Calculated properties

According to r2SCAN+D4, As2Te2S (R-3m) has a density of 5.63 g/cm³ and an energy above competing phases of 35 meV/atom. According to DFT (PBEsol), Ru2TaSc (Fm-3m) has a density of 11.44 g/cm³ and a states at Fermi level of 0.11 per eV per atom.